Computed values

## Zr4CN3 in Pm-3m, (001) plane strained biaxially by -2.4%
PET-MAD-S 1.6 (machine-learned potential) results
V/N: 12 Å³ per atom